First-principles data

| Compound | Space group | System | Theory | Volume [Å³/atom] |
|---|---|---|---|---|
| HfTiGe₄ | Amm2, orthorhombic | -2.4% equibiaxial strain in (001) | hybrid DFT (HSE06) | 16.4 |